## Ta5Ni (C2/m)
hybrid DFT (HSE06) results
formation energy: -0.02 eV per atom

## Ba2GaTaO6 (Fm-3m)
DFT (PBEsol) results
formation energy: -2.88 eV per atom

## SC16 GaAs (Pa-3), under uniaxial strain of +1% in the [001] direction
DFT (r2SCAN) results
energy relative to the unstrained structure: 0.733 meV/atom
stress along the uniaxial loading direction (positive for tension): 1.165 GPa

## InBiS2 (C2/m), P = 2 GPa
DFT (r2SCAN) results
cell volume per atom: 25.2 Å3/atom

## LuWN3 (Pm)
rev-vdW-DF2 results
theoretical minimum direct energy gap: 0.866 eV

## CoAuIn (Imma)
BLYP results
cell volume per atom: 19.8 Å3/atom

## CuAu-ordered CuAlSe2
DFT-LDA results
formation energy: -0.54 eV per atom

## stannite Cu2CdSnS4 (I-42m)
BLYP results
formation energy: -0.45 eV per atom